Calculated properties

Crystal	Space group	Case	Method	Remark	Result
monoclinic RhAuBi4	C2/m, No. 12	-	r2SCAN+rVV10	-	bulk modulus 62 GPa
triclinic BiNbO4	P-1, No. 2	-	Boltzmann equation in r2SCAN	-	share of the lattice thermal conductivity that is tunnelling between modes at 300 K by the Boltzmann equation in r2SCAN 32.57 %; ratio of the best direction's lattice thermal conductivity to the worst's at 300 K by the Boltzmann equation in r2SCAN 1.23; lattice thermal conductivity in r2SCAN at 300 K in the worst direction 1.68 W/(m K); mean width of the phonons, as a share of their frequency, at 300 K by the Boltzmann equation in r2SCAN 4.23 %; mean lattice thermal conductivity at 300 K by the Boltzmann equation in r2SCAN 1.88 W/(m K)
orthorhombic Rh3Al2B2	Cmmm, No. 65	-	DFT-r2SCAN	-	net moment 0.00 μB per atom
chalcopyrite ZnGeP2	I-42d, No. 122	-	PBEsol, with HSE06's band energies	-	acoustic phonons' share of the holes' resistance, to the nearest 5% 15 %; momentum relaxation time of holes 120 fs; hole mobility along c, where the crystal is tetragonal, trigonal or hexagonal 550 cm²/(V s); hole mobility from full matrix elements, along the best axis 550 cm²/(V s); size of the Seebeck coefficient with 10¹⁸ holes per cm³, by that model 370 μV/K; holes' density-of-states mass on HSE06's bands 0.48 mₑ
rhombohedral SnSbSe3	R3m, No. 160	wavelength: 633, thickness: 10	r2SCAN+rVV10, for the best-conducting or the mean polarisation	above a zero of ε1 at 0.49 eV that is too damped to count	energy of the lowest plasmon for the best-conducting or the mean polarisation 17.36 eV
zircon-type ScAsO4	-	-	DFT-r2SCAN	without LO-TO splitting	top optical phonon 910 cm⁻¹
orthorhombic Y4Pt3Si	Pmm2, No. 25	-	DFT-r2SCAN	-	volume 22.3 Å³ per atom
tetragonal BeCdSi2P4	I-4, No. 82	-	the Bethe-Salpeter equation for an X-ray absorption spectrum (on r2SCAN's bands)	-	cross-section at the first peak of the P K edge by the Bethe-Salpeter equation 0.24 Mb
tetragonal AgCd2AlSe4	I-42m, No. 121	-	DFT-HSE06	-	calculated least direct gap 1.86 eV
1T-PtTe2	-	-	Meep, on r2SCAN+D4	-	wire-grid extinction ratio at 248 nm 22.6 dB; wire-grid transmittance at 248 nm 44 %
hexagonal Tc2N	P6_3/mmc, No. 194	-	r2SCAN+rVV10, for the best-conducting or the mean polarisation	above a zero of ε1 at 0.89 eV that is too damped to count	energy of the lowest plasmon for the best-conducting or the mean polarisation 12.30 eV
monoclinic Zn3Se2S	Cc, No. 9	-	DFT-r2SCAN	-	lattice thermal conductivity in its best direction at 300 K by the Boltzmann equation in r2SCAN 15.59 W/(m K)
monoclinic Gd2MoO6	-	-	r2SCAN+U, with HSE06's ε∞	-	highest vibration at Γ, with the longitudinal shift 880 cm⁻¹; largest principal refractive index 2.09
β-LiAg	Pm-3m, No. 221	-	DFT-r2SCAN	-	phonon-limited resistivity at 300 K along the best direction in r2SCAN 7.64 μΩ cm
LiMgGe	F-43m	-	DFT-r2SCAN	-	density 2.79 g/cm³; energy above competing phases 156 meV/atom; cohesive energy 2.60 eV/atom; states at Fermi level 0.55 per eV per atom
tetragonal BaCdPF	P4/nmm, No. 129	temperature: 300, carriers: electrons, doping: 19	DFT-r2SCAN	-	polar phonon's effective energy 32 meV; longitudinal modulus, as AMSET was given it 90 GPa
(001) monoclinic Sc3IrC4 surface	C2/m, No. 12	-	DFT-r2SCAN	-	surface energy 1.82 J/m²
Sc4Sb3Te	Cmmm	-	Eliashberg theory (on r2SCAN's linear response, with PBEsol's spin-orbit correction)	-	Sommerfeld coefficient γ in r2SCAN, with any correction for spin-orbit coupling 6.58 mJ/(mol K²); superconducting temperature by anisotropic Eliashberg theory in r2SCAN, with any correction for spin-orbit coupling 0.0 K; electron-phonon coupling λ 0.17; superconducting temperature by isotropic Eliashberg theory in r2SCAN, with any correction for spin-orbit coupling 0.0 K; product of λ and the phonons' mean square energy in r2SCAN, with any correction for spin-orbit coupling 73 meV²; logarithmic mean energy of the phonons that couple in r2SCAN, with any correction for spin-orbit coupling 18.4 meV
monoclinic In2Ga4O9	C2/m, No. 12	-	DFT-r2SCAN	-	volume 11.7 Å³ per atom
orthorhombic Ce2ThO6	Immm, No. 71	-	DFT-r2SCAN	-	volume 13.8 Å³ per atom
monoclinic Li2PdO3	C2/m, No. 12	-	DFT-r2SCAN	-	volume 9.0 Å³ per atom
La3Cu2In3	C2/m	(311) surface	DFT-r2SCAN	-	work function 3.42 eV
orthorhombic Ti4ZnO2	Cmcm, No. 63	-	DFT-r2SCAN	-	density 5.59 g/cm³; energy above competing phases 78 meV/atom; cohesive energy 5.35 eV/atom; states at Fermi level 0.44 per eV per atom
monoclinic Ag2CdSnTe3S	Cm, No. 8	-	r2SCAN+rVV10	-	density 5.82 g/cm³; energy above competing phases 51 meV/atom; cohesive energy 2.96 eV/atom